Relaxed structures from a DFT study of an ordered monolayer of the thiol C18H38S (R-SH → RS* + H*, R = octadecyl, H* on a surface anion) on bare rutile GeO2(110)

They can include metastable forms, forms that only their symmetry keeps from distorting, and reference structures, such as a clean host or a free molecule. Many lattices were held, and may come from another functional. Learned potentials proposed many of the starting structures, and made any amorphous part.

A slab (54 C, 32 Ge, 114 H, 64 O and 3 S atoms), relaxed in rev-vdW-DF2 with the first 48 atoms held:
267
Lattice="4.6508 3.3609 0 -7.286 10.0826 0 0 0 54" pbc="T T F"
O 0.502 4.201 1
O 2.828 5.882 1
O -3.141 9.242 1
O -0.815 10.923 1
Ge -0.66 3.361 2.066
Ge 1.665 5.041 2.066
Ge -4.303 8.402 2.066
Ge -1.978 10.083 2.066
O 0.484 1.776 2.162
O 2.809 3.457 2.162
O -1.805 4.944 2.163
O 0.52 6.625 2.163
O -3.159 6.818 2.162
O -0.833 8.498 2.162
O -5.448 9.986 2.163
O -3.123 11.666 2.163
Ge 2.324 1.68 2.459
Ge 4.649 3.361 2.459
Ge -1.319 6.722 2.459
Ge 1.006 8.402 2.459
O 0.502 4.2 3.44
O 2.827 5.881 3.44
O -3.141 9.242 3.44
O -0.816 10.922 3.44
O 2.323 1.68 4.256
O 4.649 3.361 4.256
O -1.32 6.722 4.256
O 1.006 8.402 4.256
Ge 0.502 4.2 5.282
Ge 2.827 5.881 5.282
Ge -3.141 9.242 5.282
Ge -0.816 10.922 5.282
O 0.053 2.372 5.391
O 2.378 4.053 5.391
O -1.375 4.349 5.39
O 0.95 6.029 5.39
O -3.59 7.413 5.391
O -1.264 9.094 5.391
O -5.018 9.39 5.39
O -2.693 11.07 5.39
Ge 1.161 0.84 5.512
Ge 3.486 2.52 5.512
Ge -2.482 5.881 5.512
Ge -0.157 7.562 5.512
O 2.323 1.68 6.677
O 4.649 3.36 6.677
O -1.32 6.721 6.677
O 1.006 8.402 6.677
O 0.492 4.213 7.276
O 2.818 5.892 7.298
O -3.151 9.25 7.275
O -0.824 10.931 7.307
Ge -0.641 3.384 8.497
Ge 1.635 5.029 8.499
Ge -4.284 8.426 8.506
Ge -2.012 10.066 8.502
O 0.454 1.827 8.57
Ge 4.64 3.368 8.62
O 2.767 3.5 8.569
O -1.78 4.913 8.606
O 0.539 6.588 8.607
O -3.19 6.868 8.569
Ge 0.995 8.413 8.622
O -0.875 8.538 8.568
O -5.423 9.953 8.601
O -3.105 11.628 8.6
Ge 2.316 1.687 8.674
Ge -1.329 6.73 8.673
O 2.833 5.875 9.7
O -0.811 10.901 9.715
O 0.498 4.2 9.789
O -3.138 9.235 9.79
O 4.619 3.394 10.501
O 0.961 8.46 10.51
O 2.298 1.716 10.604
O -1.357 6.763 10.61
Ge 2.817 5.897 11.476
Ge -0.833 10.926 11.49
O 0.99 6.055 11.733
O -5.057 9.365 11.718
Ge 1.098 0.834 11.825
O -0.012 2.394 11.816
Ge 3.513 2.571 11.822
O 2.375 4.116 11.802
O -1.411 4.318 11.764
Ge -2.541 5.869 11.835
Ge -0.135 7.607 11.826
O -2.659 11.086 11.787
Ge 0.488 4.225 11.92
O -3.662 7.435 11.872
O -1.283 9.155 11.881
Ge -3.179 9.263 11.983
O 4.643 3.366 13.01
O 1.004 8.392 13.013
O 2.304 1.71 13.062
O -1.329 6.726 13.071
H -0.84 6.052 13.673
H -4.485 11.132 13.672
H -5.475 8.464 13.895
H 2.697 4.679 14.084
S 0.296 4.373 14.209
S -3.338 9.512 14.286
C 1.911 5.073 14.747
H 1.859 6.171 14.666
C -4.779 8.451 14.748
H -0.079 8.421 14.806
H -4.424 7.422 14.91
H -2.376 4.813 15.835
H -1.944 11.975 15.839
H -0.289 1.454 15.88
H -5.625 10.087 15.896
C -5.559 8.984 15.96
S -0.137 8.048 16.107
H 2.206 3.529 16.224
C 2.228 4.634 16.174
H -3.043 6.352 16.433
C -3.101 5.255 16.538
C -1.048 1.783 16.615
H -1.036 2.888 16.584
H 1.446 5.003 16.864
H -2.896 8.774 17.095
C -5.054 8.55 17.337
H -5.028 7.444 17.369
H -0.642 4.989 17.746
H -3.711 10.218 17.705
H 1.487 1.519 17.771
C -3.7 9.11 17.776
C -0.656 1.309 18.014
H 4.008 3.563 18.04
C -2.789 4.847 17.973
H 1.819 7.106 18.063
H -5.816 8.85 18.084
H 0.688 2.955 18.417
C -1.426 5.355 18.437
H -1.398 6.458 18.361
C 0.698 1.85 18.475
H -3.575 5.241 18.646
H 3.216 4.98 18.74
H -1.212 8.855 19.039
C -3.361 8.692 19.21
H -3.373 7.586 19.275
H 1.056 5.087 19.655
C -2.014 9.208 19.716
H -1.994 10.314 19.653
H -4.069 11.69 19.664
C 1.072 1.423 19.894
H -1.11 3.828 19.941
C -1.09 4.932 19.865
H -4.165 9.038 19.89
H -6.216 10.4 19.961
H 2.428 3.065 20.279
C 0.264 5.453 20.338
H 0.282 6.558 20.257
C 2.426 1.96 20.356
H -1.881 5.297 20.55
H 0.286 1.768 20.595
H 0.449 8.898 20.997
H -1.737 7.669 21.214
C -1.705 8.774 21.15
H 2.748 5.202 21.566
H -4.965 7.016 21.587
H -2.356 11.819 21.568
C -0.353 9.272 21.663
C 0.601 5.043 21.769
H -2.508 9.137 21.824
C -4.502 11.636 21.785
H 0.583 3.939 21.851
H -4.508 10.531 21.867
H 4.139 3.197 22.17
C 1.952 5.567 22.247
H 1.969 6.672 22.166
C -3.151 12.175 22.254
H -0.194 5.408 22.45
H 1.991 1.909 22.473
H -2.547 5.606 22.943
C -0.051 8.85 23.102
H -0.088 7.745 23.176
H -0.218 1.951 23.475
H -3.306 7.091 23.526
H -5.304 8.581 23.47
C -3.347 5.986 23.609
C 2.285 5.157 23.679
C -2.8 11.775 23.686
H 2.263 4.053 23.76
H -0.852 9.223 23.77
H -2.814 10.671 23.774
H -0.992 3.42 24.081
H -6.084 10.049 24.068
C -1.012 2.315 24.158
C -6.096 8.945 24.154
H 1.491 5.525 24.358
H -3.592 12.14 24.371
H -0.887 5.691 24.878
C -3.041 5.573 25.049
H -3.079 4.469 25.13
H 1.471 2.056 25.385
H -3.6 8.696 25.371
C -1.684 6.072 25.548
H -1.644 7.176 25.464
C -0.677 1.899 25.588
C -5.749 8.545 25.588
H 3.955 4.155 25.665
H -3.839 5.951 25.718
H -1.12 10.802 25.678
H 0.696 3.523 25.993
H -4.37 10.171 25.967
C 0.677 2.418 26.068
C -4.39 9.067 26.055
H -1.471 2.262 26.27
H -1.887 12.278 26.272
H 0.782 5.794 26.814
C -1.371 5.658 26.986
H -1.403 4.553 27.065
H -1.897 8.801 27.269
H -4.125 12.233 27.3
H 0.014 7.267 27.414
C 1.012 2.001 27.499
C -0.017 6.162 27.488
C -4.045 8.668 27.489
H 0.991 0.897 27.576
H -4.073 7.564 27.581
H -2.171 6.03 27.657
H -2.656 10.287 27.85
H 2.388 3.624 27.894
C 2.366 2.52 27.979
C -2.682 9.184 27.951
H 0.218 2.366 28.18
H -4.831 9.046 28.172
H 2.448 5.906 28.754
C 0.297 5.735 28.922
H 0.277 4.63 28.985
H -0.187 8.928 29.141
H -2.437 12.303 29.249
C 2.696 2.115 29.414
C 1.643 6.248 29.435
H 1.659 7.354 29.39
C -2.33 8.804 29.39
H -2.359 7.702 29.5
H -4.616 11.095 29.502
H -0.51 6.089 29.594
H -0.936 10.424 29.7
H 4.091 3.732 29.757
C -0.96 9.326 29.826
C -3.237 12.717 29.895
H 1.9 2.489 30.089
H -3.107 9.197 30.075
H -0.516 2.627 30.711
H 1.959 4.69 30.899
C 1.965 5.795 30.86
H -5.433 9.043 31.177
C -0.603 8.969 31.268
C -1.341 2.96 31.363
H -1.326 4.063 31.375
H -0.604 7.877 31.419
C -2.934 12.382 31.355
H -4.256 5.985 31.544
H 1.159 6.127 31.539
H -3.006 11.287 31.506
H -6.135 10.598 31.634
C -6.21 9.509 31.812
H 3.57 2.746 32.002
H -1.331 9.402 31.975
H -1.122 2.61 32.384
C -5.919 9.21 33.282
H -1.313 11.488 33.484
H -4.919 9.564 33.577
H -6.656 9.7 33.939

A slab (36 C, 24 Ge, 76 H, 48 O and 2 S atoms), relaxed in rev-vdW-DF2 with the first 36 atoms held:
186
Lattice="-8.2938 1.6804 0 1.3176 -6.7217 0 0 0 54" pbc="T T F"
O -0.506 -4.201 1
O -6.474 -0.84 1
O -4.149 0.84 1
Ge -1.668 -5.041 2.066
Ge 0.657 -3.361 2.066
Ge -5.311 0 2.066
O -5.138 -5.138 2.163
O -2.813 -3.458 2.163
O -6.492 -3.265 2.162
O -0.488 -1.777 2.163
O -4.167 -1.585 2.162
O -1.841 0.096 2.162
Ge -4.652 -3.361 2.459
Ge -2.327 -1.681 2.459
Ge -0.002 0 2.459
O -0.506 -4.202 3.44
O -6.474 -0.841 3.44
O -4.149 0.84 3.44
O -4.653 -3.361 4.256
O -2.328 -1.681 4.256
O -0.002 0 4.256
Ge -0.506 -4.202 5.282
Ge -6.475 -0.841 5.282
Ge -4.149 0.84 5.282
O -0.955 -6.03 5.391
O -2.383 -4.053 5.39
O -6.923 -2.669 5.391
O -0.058 -2.373 5.39
O -4.598 -0.989 5.391
O -6.026 0.988 5.39
Ge -5.816 -4.201 5.512
Ge -3.49 -2.521 5.512
Ge -1.165 -0.841 5.512
O -4.653 -3.361 6.677
O -2.328 -1.681 6.677
O -0.002 -0.001 6.677
O -2.8 -5.874 7.302
O -0.524 -4.233 7.316
O -6.468 -0.849 7.273
O -5.111 -5.186 8.546
Ge 0.636 -3.387 8.467
Ge -5.277 0.02 8.476
Ge -1.675 -5.051 8.612
O -2.777 -3.5 8.567
Ge -4.645 -3.372 8.618
O -6.522 -3.229 8.578
O -0.458 -1.825 8.583
Ge -2.327 -1.692 8.644
O -4.191 -1.547 8.586
O -1.867 0.122 8.625
Ge -8.291 1.676 8.627
O -6.481 -0.833 9.666
O -0.494 -4.185 9.821
O -4.177 0.834 9.811
O -6.948 -5.046 10.54
O -4.621 -3.41 10.489
O -2.313 -1.749 10.572
Ge -6.455 -0.855 11.442
O -0.96 -6.068 11.729
O -6.868 -2.627 11.682
O -4.633 -1.021 11.74
Ge -1.151 -0.847 11.734
Ge -5.759 -4.196 11.791
Ge -0.472 -4.22 11.816
O -2.354 -4.087 11.832
Ge -3.521 -2.589 11.807
O 0.006 -2.361 11.807
O -6.063 0.911 11.763
Ge -4.166 0.824 11.932
O -6.976 -5.036 13.023
O -4.645 -3.403 12.985
O -2.298 -1.705 13.049
H 0.81 -5.982 13.573
H -2.751 -1.054 13.674
H -7.293 -0.702 14.012
S -0.256 -4.466 14.127
S -4.335 0.356 14.22
H -2.962 -3.987 14.59
H -6.315 -2.036 14.693
C -7.31 -1.565 14.696
C -3.083 -4.85 15.257
H -5.243 -4.743 15.407
H -0.344 -0.908 15.467
H -1.487 -2.251 15.636
H -2.208 -4.889 15.923
C -4.361 -4.714 16.071
H -4.368 -2.552 16.142
C -0.598 -1.782 16.096
C -7.718 -1.079 16.084
H -6.84 -0.588 16.537
H 0.342 -3.628 16.727
H -5.768 1.161 16.777
C -4.328 -3.398 16.857
H -0.334 -6.077 16.97
H -2.928 -0.565 17.168
H -6.431 -3.376 17.368
H -3.356 -3.31 17.382
C -0.918 -1.315 17.512
C -1.97 -0.212 17.598
C -5.456 -3.264 17.879
H -5.381 -1.104 17.906
H 0.013 -0.95 17.988
H -1.248 -2.18 18.122
H -1.553 -4.469 18.59
H -5.395 -4.101 18.603
C -5.417 -1.936 18.636
H -2.855 -5.648 18.816
H -7.547 -1.853 19.027
C -2.177 0.254 19.038
C -1.867 -5.335 19.207
H -4.473 -1.869 19.209
H 0.116 -6.146 19.453
H -6.574 0.431 19.478
C -6.598 -1.727 19.583
H -2.497 -0.609 19.656
H -2.684 -2.887 20.256
C -6.591 -0.356 20.258
H -6.594 -2.518 20.358
H -3.99 -4.057 20.496
H -0.431 -1.928 20.608
C -2.004 -4.895 20.664
H -5.654 -0.232 20.833
C -2.995 -3.754 20.873
H -1.009 -4.591 21.045
H -6.454 -4.686 21.059
C -7.786 -0.122 21.181
H -2.312 -5.763 21.28
C -7.775 1.254 21.845
H -3.815 -1.314 21.908
H 0.494 -2.585 21.966
H -5.111 -2.493 22.156
H -1.61 -0.314 22.225
C -3.118 -3.314 22.331
H -6.829 1.383 22.406
C -4.118 -2.178 22.533
H 0.67 -4.755 22.683
H -2.124 -3.001 22.705
C -0.662 -0.194 22.785
H -3.42 -4.181 22.952
C 0.68 -5.545 23.46
H -4.948 0.27 23.539
H -0.667 -0.982 23.564
H -6.244 -0.909 23.783
H -1.442 -5.431 23.876
H -6.659 -3.742 24.006
C -4.252 -1.726 23.985
C -5.256 -0.59 24.168
H -0.476 -3.16 24.342
C -0.485 -5.321 24.423
H -3.261 -1.406 24.363
H -4.555 -2.587 24.612
H -4.751 -4.847 25.147
C -0.448 -3.957 25.111
H -0.48 -6.118 25.192
H -7.382 0.714 25.381
H -2.558 -3.867 25.579
H 0.52 -3.838 25.636
C -5.402 -0.125 25.615
C -6.395 1.023 25.778
H -1.565 -1.583 25.995
H -4.413 0.186 26.002
C -1.59 -3.741 26.102
H -5.723 -0.977 26.246
H -5.878 -3.226 26.709
C -1.554 -2.37 26.775
H -1.556 -4.529 26.88
H 1.089 -6.046 26.955
C -5.239 -5.22 27.22
H -3.67 -2.256 27.205
H -0.592 -2.249 27.312
C -6.221 -4.057 27.355
H -4.253 -4.918 27.621
H -2.682 0.022 27.59
C -2.711 -2.129 27.743
H -6.897 0.658 27.853
C -2.674 -0.744 28.388
H -2.698 -2.904 28.534
C -6.38 -3.559 28.789
H -4.804 -0.6 28.838
H -7.091 -2.718 28.851
H -1.714 -0.616 28.92
H -5.417 -3.214 29.198
H -6.753 -4.36 29.447
C -3.833 -0.491 29.35
H -3.792 0.523 29.777
H -3.817 -1.207 30.188

A slab (36 C, 24 Ge, 76 H, 48 O and 2 S atoms), relaxed in rev-vdW-DF2 with the first 36 atoms held:
186
Lattice="-8.2938 1.6804 0 1.3176 -6.7217 0 0 0 54" pbc="T T F"
O -0.506 -4.201 1
O -6.474 -0.84 1
O -4.149 0.84 1
Ge -1.668 -5.041 2.066
Ge 0.657 -3.361 2.066
Ge -5.311 0 2.066
O -5.138 -5.138 2.163
O -2.813 -3.458 2.163
O -6.492 -3.265 2.162
O -0.488 -1.777 2.163
O -4.167 -1.585 2.162
O -1.841 0.096 2.162
Ge -4.652 -3.361 2.459
Ge -2.327 -1.681 2.459
Ge -0.002 0 2.459
O -0.506 -4.202 3.44
O -6.474 -0.841 3.44
O -4.149 0.84 3.44
O -4.653 -3.361 4.256
O -2.328 -1.681 4.256
O -0.002 0 4.256
Ge -0.506 -4.202 5.282
Ge -6.475 -0.841 5.282
Ge -4.149 0.84 5.282
O -0.955 -6.03 5.391
O -2.383 -4.053 5.39
O -6.923 -2.669 5.391
O -0.058 -2.373 5.39
O -4.598 -0.989 5.391
O -6.026 0.988 5.39
Ge -5.816 -4.201 5.512
Ge -3.49 -2.521 5.512
Ge -1.165 -0.841 5.512
O -4.653 -3.361 6.677
O -2.328 -1.681 6.677
O -0.002 -0.001 6.677
O -2.806 -5.867 7.298
O -0.518 -4.216 7.303
O -6.483 -0.849 7.267
Ge -5.296 0.008 8.433
Ge 0.631 -3.381 8.481
O -5.108 -5.185 8.571
Ge -1.659 -5.033 8.57
O -2.78 -3.504 8.563
Ge -4.647 -3.363 8.642
O -6.525 -3.225 8.584
O -0.454 -1.819 8.581
O -4.199 -1.539 8.555
O -1.87 0.138 8.6
Ge -2.329 -1.686 8.657
Ge -0.003 0 8.656
O -6.462 -0.833 9.668
O -0.501 -4.184 9.813
O -4.172 0.821 9.779
O -4.622 -3.36 10.514
O -2.346 -1.708 10.528
O -8.29 1.674 10.568
Ge -6.465 -0.847 11.445
O -6.886 -2.618 11.704
Ge -4.153 0.834 11.671
O -0.979 -6.042 11.763
Ge -5.77 -4.17 11.785
Ge -0.491 -4.198 11.839
O -2.376 -4.102 11.794
O 0.02 -2.36 11.796
O -4.656 -0.97 11.845
Ge -1.208 -0.879 11.805
O -6.047 0.934 11.788
Ge -3.484 -2.543 11.914
O -6.965 -5.036 13.039
O -4.675 -3.389 13.006
O -2.298 -1.703 13.008
H 0.829 -6.012 13.599
H -7.448 -0.663 14.012
S -0.306 -4.451 14.149
H -5.691 0.484 14.217
S -4.358 0.601 14.42
H -3.108 -3.725 14.714
H -6.394 -1.952 14.7
C -7.404 -1.509 14.719
C -3.179 -4.574 15.406
H -0.349 -0.793 15.51
H -5.334 -4.517 15.612
H -1.536 -2.085 15.642
H -2.284 -4.585 16.045
C 0.508 -2.681 16.109
C -0.635 -1.666 16.126
C -4.435 -4.485 16.256
H -4.442 -2.325 16.339
H -6.888 -0.534 16.554
H 0.258 -3.538 16.762
H -0.33 -5.951 17.023
H -4.493 -5.343 16.951
C -4.408 -3.175 17.05
H -2.94 -0.419 17.224
C -0.941 -1.204 17.548
H -6.514 -3.163 17.55
H -3.439 -3.091 17.58
C -1.975 -0.083 17.65
H -0.002 -0.86 18.026
C -5.541 -3.047 18.065
H -5.467 -0.888 18.076
H -1.284 -2.067 18.153
H -1.533 -4.337 18.647
H -5.482 -3.88 18.792
C -5.505 -1.715 18.812
H -2.841 -5.51 18.88
C -2.168 0.381 19.093
H -7.635 -1.608 19.185
C -1.85 -5.2 19.267
H -4.562 -1.643 19.387
H 0.13 -6.027 19.505
H -6.643 0.661 19.647
H -2.492 -0.48 19.712
C -6.689 -1.495 19.75
H -2.66 -2.746 20.305
C -6.666 -0.126 20.427
H -6.701 -2.288 20.524
H -3.969 -3.912 20.552
C -1.984 -4.754 20.723
H -0.503 -1.68 20.783
C -2.972 -3.609 20.927
H -5.725 -0.013 20.999
H -0.989 -4.453 21.104
H -6.504 -4.445 21.224
H -2.297 -5.62 21.341
C -7.855 0.119 21.353
H -3.773 -1.157 21.953
C -7.829 1.497 22.011
H 0.42 -2.341 22.139
H -5.08 -2.323 22.206
C -3.094 -3.162 22.383
H -1.661 -0.052 22.396
H -5.563 -5.102 22.57
C -4.084 -2.016 22.581
H 0.64 -4.501 22.844
H -2.098 -2.858 22.759
H -3.406 -4.024 23.006
C -0.712 0.062 22.954
C 0.643 -5.288 23.624
H -4.895 0.443 23.581
H -0.722 -0.724 23.736
H -6.198 -0.727 23.83
H -1.476 -5.156 24.041
C -4.211 -1.556 24.032
H -6.693 -3.492 24.169
C -5.208 -0.413 24.213
H -3.218 -1.244 24.409
H -0.493 -2.89 24.499
C -0.519 -5.05 24.586
H -4.522 -2.413 24.662
H -4.711 -4.669 25.183
C -0.471 -3.685 25.271
H -0.519 -5.845 25.358
H -7.335 0.886 25.429
H -2.58 -3.58 25.736
C -5.35 0.058 25.66
H 0.498 -3.571 25.796
C -6.348 1.204 25.82
H -4.361 0.373 26.044
H -1.574 -1.302 26.16
C -1.612 -3.461 26.261
H -5.668 -0.793 26.293
H -5.866 -3.053 26.738
C -1.568 -2.092 26.937
H 1.123 -5.894 27.004
H -1.584 -4.251 27.036
C -5.19 -5.032 27.26
C -6.189 -3.884 27.393
H -3.683 -1.955 27.36
H -0.607 -1.978 27.476
H -4.206 -4.713 27.654
H -2.656 0.304 27.799
C -2.725 -1.851 27.905
H -6.832 0.845 27.899
C -2.674 -0.481 28.58
H -2.726 -2.642 28.68
C -6.346 -3.378 28.825
H -7.084 -2.561 28.889
H -4.807 -0.299 29
H -1.719 -0.383 29.129
H -5.391 -2.998 29.219
H -6.684 -4.186 29.494
C -3.843 -0.231 29.53
H -2.467 -5.953 29.991
H -3.857 -0.973 30.345

A slab (36 C, 24 Ge, 76 H, 48 O and 2 S atoms), relaxed in rev-vdW-DF2 with the first 36 atoms held:
186
Lattice="6.9763 5.0413 0 -3.643 5.0413 0 0 0 54" pbc="T T F"
O 0.502 4.201 1
O 2.828 5.882 1
O 5.153 7.562 1
Ge -0.66 3.361 2.066
Ge 1.665 5.041 2.066
Ge 3.99 6.722 2.066
O 0.484 1.776 2.162
O 2.809 3.457 2.162
O -1.805 4.944 2.163
O 5.135 5.137 2.162
O 0.52 6.625 2.163
O 2.846 8.305 2.163
Ge 2.324 1.68 2.459
Ge 4.649 3.361 2.459
Ge 6.975 5.041 2.459
O 0.502 4.2 3.44
O 2.827 5.881 3.44
O 5.153 7.561 3.44
O 2.323 1.68 4.256
O 4.649 3.361 4.256
O 6.974 5.041 4.256
Ge 0.502 4.2 5.282
Ge 2.827 5.881 5.282
Ge 5.152 7.561 5.282
O 0.053 2.372 5.391
O 2.378 4.053 5.391
O -1.375 4.349 5.39
O 4.704 5.733 5.391
O 0.95 6.029 5.39
O 3.276 7.71 5.39
Ge 1.161 0.84 5.512
Ge 3.486 2.52 5.512
Ge 5.811 4.201 5.512
O 2.323 1.68 6.677
O 4.649 3.36 6.677
O 6.974 5.041 6.677
O -1.816 2.513 7.274
O 0.534 4.21 7.303
O 2.806 5.853 7.315
Ge -0.628 3.379 8.476
O -1.769 4.901 8.55
Ge 3.968 6.699 8.47
O 0.46 1.816 8.58
O 2.789 3.488 8.63
Ge 1.663 5.033 8.605
O 5.102 5.171 8.578
O 0.55 6.585 8.602
Ge -1.318 6.712 8.643
O 2.874 8.254 8.55
Ge 1.014 8.396 8.641
Ge 3.336 10.075 8.611
O 5.143 7.569 9.67
O 0.481 4.197 9.807
O 2.839 5.9 9.821
O 3.354 10.041 10.479
O -1.319 6.667 10.562
O 1.061 8.385 10.564
Ge -1.804 2.509 11.453
O 0.022 2.345 11.689
O 2.376 4.025 11.723
O -1.391 4.291 11.737
O 4.762 5.773 11.718
Ge -0.146 7.548 11.736
Ge -2.522 5.823 11.794
Ge 2.856 5.874 11.816
O 0.946 6.014 11.81
O 3.349 7.699 11.808
Ge 2.238 9.261 11.812
Ge 0.489 4.188 11.881
O -3.625 5.032 12.995
O -1.302 6.688 13.037
O 1.016 8.4 13.037
H 4.148 4.081 13.583
H 1.85 2.282 13.663
S 2.918 5.576 14.11
S 0.278 3.576 14.16
H 4.151 7.682 14.202
H 5.903 5.975 14.717
C 3.942 6.864 14.91
H 0.278 5.85 15.001
C 0.083 4.871 15.46
C 5.216 6.293 15.519
H -0.984 4.828 15.744
H 3.286 7.286 15.69
H 4.519 4.286 15.967
H -1.252 2.076 16.051
H 3.374 9.435 16.289
H 2.035 4.847 16.37
C 5.001 5.136 16.49
H 1.067 2.495 16.583
C 0.993 4.656 16.675
C 6.313 4.658 17.103
C 0.932 3.283 17.35
H 4.302 5.435 17.295
H 0.736 5.441 17.415
H 2.014 7.673 17.502
H -0.188 0.451 17.652
H -0.07 3.117 17.794
H 4.504 7.744 17.882
H 3 3.314 17.97
C 2.49 8.515 18.047
H -1.494 6.001 18.269
C 2.011 3.112 18.425
C 3.795 8.042 18.679
H 1.777 8.792 18.848
C 2.03 1.722 19.065
H 3.113 6.038 19.135
H -2.702 3.848 19.205
H 1.876 3.879 19.214
H 1.048 1.518 19.536
H 5.611 6.092 19.468
H 0.476 6.782 19.635
C 3.608 6.883 19.654
H -0.369 4.425 19.925
C -0.506 6.578 20.105
C 4.918 6.404 20.273
H 2.913 7.191 20.459
H 4.236 4.406 20.749
C -0.487 5.18 20.728
H -1.564 2.211 20.784
H 3.021 2.293 20.906
H 3.093 9.498 21.072
H -1.47 4.974 21.195
H 1.6 5.189 21.308
C 4.734 5.254 21.26
H 0.75 2.83 21.567
C 0.616 4.981 21.77
C 6.046 4.776 21.877
H 4.044 5.57 22.066
C 0.629 3.577 22.377
H 6.544 5.626 22.382
H 1.718 7.824 22.365
H 0.496 5.728 22.579
H 4.218 7.868 22.687
H -0.357 3.367 22.837
C 2.219 8.673 22.871
H 2.714 3.583 22.964
H -1.78 6.262 23.211
C 1.728 3.371 23.421
C 3.529 8.193 23.491
H 5.172 3.953 23.676
C 1.742 1.965 24.022
H 2.843 6.201 23.985
H 4.029 9.043 23.994
H 1.605 4.113 24.234
H 5.342 6.251 24.322
H 0.757 1.752 24.484
C 3.34 7.053 24.49
H 0.184 7.018 24.604
H -0.656 4.652 24.857
C 4.647 6.577 25.121
C -0.8 6.802 25.064
H 2.645 7.377 25.288
H 3.966 4.585 25.621
H 5.143 7.431 25.621
C -0.78 5.398 25.667
H 2.719 2.504 25.876
H 2.817 9.677 25.974
H -1.765 5.183 26.126
C 4.457 5.441 26.124
H 1.305 5.399 26.249
H 0.434 3.048 26.526
C 0.319 5.199 26.711
C 5.762 4.973 26.766
H 3.757 5.767 26.918
C 0.322 3.802 27.33
H 6.255 5.831 27.26
H 1.414 8.039 27.286
H 0.203 5.953 27.513
H 3.935 8.056 27.626
H -0.664 3.606 27.795
C 1.925 8.887 27.781
H 2.406 3.799 27.916
H 1.54 1.449 28.141
C 1.42 3.591 28.373
C 3.235 8.403 28.403
H 4.883 4.191 28.578
C 1.424 2.18 28.963
H 3.734 9.215 28.959
H 3.07 7.568 29.103
H 1.3 4.332 29.188
H 0.436 1.973 29.415
H -0.124 7.184 29.572
C 2.521 1.96 30.003
H -1.134 5.971 30.394
H 2.4 2.644 30.859

A slab (18 C, 16 Ge, 38 H, 32 O and 1 S atoms), relaxed in rev-vdW-DF2 with the first 24 atoms held:
105
Lattice="-5.9684 3.3609 0 -4.6508 -3.3609 0 0 0 54" pbc="T T F"
O -6.474 -0.84 1
O -4.149 0.84 1
Ge -5.311 0 2.067
Ge -2.986 1.681 2.067
O -4.167 -1.585 2.162
O -8.781 -0.097 2.163
O -1.841 0.096 2.162
O -6.456 1.584 2.163
Ge -2.327 -1.681 2.459
Ge -0.002 0 2.459
O -6.474 -0.841 3.44
O -4.149 0.84 3.44
O -2.328 -1.681 4.256
O -0.002 0 4.256
Ge -6.475 -0.841 5.282
Ge -4.149 0.84 5.282
O -4.598 -0.989 5.391
O -8.351 -0.693 5.39
O -2.272 0.692 5.391
O -6.026 0.988 5.39
Ge -3.49 -2.521 5.512
Ge -1.165 -0.841 5.512
O -2.328 -1.681 6.677
O -0.002 -0.001 6.677
O -6.488 -0.823 7.296
O -4.155 0.847 7.279
Ge -5.294 0.023 8.499
Ge -3.016 1.669 8.501
Ge -2.338 -1.667 8.628
O -4.208 -1.54 8.563
O -8.761 -0.133 8.601
O -1.873 0.149 8.562
O -6.43 1.552 8.6
Ge -4.659 -3.354 8.66
O -6.469 -0.848 9.701
O -4.147 0.83 9.797
O -2.368 -1.623 10.506
O -4.682 -3.325 10.583
Ge -6.5 -0.815 11.476
O -8.32 -0.667 11.747
Ge -3.475 -2.468 11.817
Ge -1.219 -0.838 11.825
O -6.07 0.959 11.773
O -4.69 -0.975 11.867
O -2.259 0.779 11.859
Ge -4.17 0.85 11.952
O -2.367 -1.629 12.993
O -5.95 3.34 13.047
H -5.402 2.686 13.63
S -4.179 1.231 14.235
H -5.627 -1.696 14.276
H -6.496 0.557 14.611
C -5.524 0.308 15.074
C -5.313 -1.195 15.203
H -4.236 -1.418 15.315
H -1.746 -0.344 15.42
H -5.52 0.785 16.071
H -7.153 -1.457 16.312
C -6.1 -1.787 16.373
C -1.405 0.046 16.399
H -6.323 3.074 16.521
H -8.474 0.847 16.617
H -5.707 -1.383 17.326
H -3.321 -0.237 17.357
C -2.269 -0.552 17.509
C -8.172 1.284 17.591
H -7.121 0.972 17.75
H -4.604 2.086 17.846
H -1.968 -0.123 18.485
H -4.123 -2.36 18.554
C -9.038 0.699 18.706
C -8.956 -0.823 18.814
H -7.904 -1.126 18.973
H -5.39 -0.015 19.079
H -8.736 1.148 19.674
H -6.229 2.263 19.771
C -5.175 1.962 19.931
C -5.093 0.44 20.045
H -4.04 0.139 20.207
H -6.182 -2.114 20.31
H -4.877 2.418 20.896
H -7.018 0.167 20.997
C -5.966 -0.135 21.16
C -5.885 -1.657 21.276
H -4.832 -1.958 21.438
H -2.343 -0.849 21.561
H -5.67 0.321 22.126
H -3.158 1.434 22.23
C -2.105 1.134 22.394
C -2.025 -0.388 22.517
H -0.969 -0.69 22.659
H -9.083 0.431 22.815
H -6.46 -1.765 23.357
H -3.927 -0.637 23.517
C -2.874 -0.95 23.657
C -8.782 0.888 23.779
H -7.735 0.572 23.948
H -5.257 1.691 24.069
H -2.549 -0.496 24.614
H -4.743 -2.708 24.722
C -9.667 0.335 24.897
C -4.954 2.173 25.014
H -3.93 1.833 25.24
H -5.618 1.797 25.808
H -9.366 0.793 25.857
